Calculated properties

According to rev-vdW-DF2, DMAS on bare Ru(0001) (coverage 0.99 per nm², reacted: split into SiC2H6N (on Ru) and 3 × H (on Ru), 3 Si-H bonds opened) (remark: the same calculation in r2SCAN+rVV10 missed its lab check) has an E_ads for reactive adsorption from the gas phase (negative if exothermic) of -3.88 eV.
According to RPBE-D3//r²SCAN+rVV10, SiCl4/m-ZrO2(001) (clean surface) (coverage 0.93 per nm², reacted: split into SiCl3 (on O and Zr) and Cl (on Zr), 1 Si-Cl bond opened) (remark: not checked against measurements; the surface is metastable, as it has a lower form; other products may be lower) has an E_ads for reactive adsorption from the gas phase (negative if exothermic) of -2.54 eV.
According to HSE06-D3//r²SCAN+rVV10, CH2 on amorphous Al2O3 with 7.2 OH/nm² (coverage 0.90 per nm², reacted: CH3 (with H from the surface, on O)) (remark: not checked against measurements; one small patch, and a learned potential made the glass; the surface is metastable, as it has a lower form; other products may be lower) has an E_ads for reactive adsorption from the gas phase (negative if exothermic) of -4.05 eV.
According to r²SCAN+rVV10, O2 adsorbed on bare C54-TiSi2(001) (coverage 0.64 per nm², reacted: split into 2 × O (on Si and Ti), 1 O-O bond opened) (remark: not checked against measurements; the thin slab distorts; the surface is metastable, as it has a lower form; other products may be lower) has an E_ads for reactive adsorption from the gas phase (negative if exothermic) of -8.28 eV.
According to ωB97M-V//r²SCAN+rVV10, SiCl2/α-cristobalite SiO2(101), surface groups: 2.4 OSiMe3 nm⁻² + 2.4 OH nm⁻² (coverage 0.61 per nm², reacted: SiCH3Cl2 (with CH3 from the surface, on Si)) (remark: not checked against measurements; one of several forms of this termination; other products may be lower) has an E_ads for reactive adsorption from the gas phase (negative if exothermic) of -1.81 eV.
At the RPBE-D3//r²SCAN+rVV10 level, SiMe3(OMe) adsorbed on bare Si(100), with buckled dimers (p(2×2)) (coverage 0.85 per nm², reacted: split into SiC3H9O (on Si) and CH3 (on Si), 1 C-O bond opened) (remark: the same calculation in r2SCAN+rVV10 missed its lab check; other products may be lower) shows an E_ads for reactive adsorption from the gas phase (negative if exothermic) of -3.69 eV.
According to RPBE-D3//r²SCAN+rVV10, acetone adsorbed on hydroxylated anatase TiO2(001), with 4.7 terminal OH per nm² (coverage 0.78 per nm², reacted: C3H7O2 (with OH from the surface, on Ti)) (remark: not checked against measurements; the real surface's reconstruction is left out; other products may be lower) has an E_ads for reactive adsorption from the gas phase (negative if exothermic) of -0.61 eV.
At the RPBE-D3//r²SCAN+rVV10 level, NH2 on amorphous HfO2 with 6.7 OH/nm² (coverage 0.84 per nm², reacted: NH3 (with H from the surface, on Hf)) (remark: not checked against measurements; one small patch, and a learned potential made the glass; other products may be lower) shows an E_ads for reactive adsorption from the gas phase (negative if exothermic) of -1.18 eV.
According to HSE06-D3//r²SCAN+rVV10, SiH2Cl2 on Ge(100)(2×1) with a single OH and a single H on each dimer, the OH groups aligned on one side of the row (coverage 0.78 per nm², reacted: split into SiOH2Cl2 (with OH from the surface, unbound) and H (on Ge), 1 Si-H bond opened) (remark: not checked against measurements; other products may be lower) has an E_ads for reactive adsorption from the gas phase (negative if exothermic) of -1.69 eV.
At the rev-vdW-DF2//r²SCAN+rVV10 level, HCl on AlN(10-10) with full OH coverage of the top Al atoms and full H coverage of the top N atoms (one per atom) (coverage 1.08 per nm², reacted: split into Cl (unbound) and H (on O), 1 Cl-H bond opened) (remark: not checked against measurements; the surface is metastable, as it has a lower form) shows an E_ads for reactive adsorption from the gas phase (negative if exothermic) of -0.71 eV.
According to ωB97M-V//r²SCAN+rVV10, O2 on an initially clean (100) surface of Si0.5Ge0.5 with tilted (buckled) dimers in a p(2×2) arrangement (coverage 0.82 per nm², reacted: split into O (on Si) and O (on Ge and Si), 1 O-O bond opened) (remark: the same calculation in r2SCAN+rVV10 missed its lab check; one random arrangement of the alloy; other products may be lower) has an E_ads for reactive adsorption from the gas phase (negative if exothermic) of -7.90 eV.
At the vdW-DF2 level, W(CO)6 adsorbed on bare RuAl(110) (coverage 1.00 per nm², reacted: split into WC4O4 (on Al and Ru) and 2 × CO (on Ru), 2 W-C bonds opened) (remark: the same calculation in r2SCAN+rVV10 missed its lab check; other products may be lower) shows an E_ads for reactive adsorption from the gas phase (negative if exothermic) of -2.44 eV.
At the r²SCAN+rVV10 level, Sn(NMe2)4 adsorbed on bare Mo(110) (coverage 0.89 per nm², reacted: split into SnC4H12N2 (on Mo) and 2 × C2H6N (on Mo), 2 Sn-N bonds opened) (remark: this method missed its lab check; other products may be lower) shows an E_ads for reactive adsorption from the gas phase (negative if exothermic) of -6.46 eV.
According to r²SCAN+rVV10, SiMe3(OEt) adsorbed on bare α-MoO3(010) (coverage 0.77 per nm², reacted: split into SiC4H11O (on O) and CH3O (with O from the surface, unbound), 1 Si-C bond opened) (remark: not checked against measurements; other products may be lower) has an E_ads for reactive adsorption from the gas phase (negative if exothermic) of -0.96 eV.
At the vdW-DF2 level, the W(CO)6 adsorption complex on clean Ir(111) (coverage 0.98 per nm², reacted: split into WC4O4 (on Ir) and 2 × CO (on Ir), 2 W-C bonds opened) (remark: the same calculation in r2SCAN+rVV10 missed its lab check; other products may be lower) shows an E_ads for reactive adsorption from the gas phase (negative if exothermic) of -2.59 eV.
At the HSE06-D3//r²SCAN+rVV10 level, EtSH adsorbed on bare bixbyite In2O3(111) (coverage 0.56 per nm², reacted: split into C2H5S (on In) and H (on O), 1 S-H bond opened) (remark: not checked against measurements; other products may be lower) shows an E_ads for reactive adsorption from the gas phase (negative if exothermic) of -2.56 eV.